Simulation summary

Compound; Symmetry; Case; Method; ΔE_N* (HSE06+D4) [eV]; ΔE_O* (HSE06+D4) [eV]; HSE06-D4 adsorption energy of N relative to that of O [eV]
Ni5CuZn2N; P4/mmm; (001) surface, slab: large; the study of adsorption in HSE06+D4 (starting from r2SCAN's structures); -1.58; -0.69; -0.88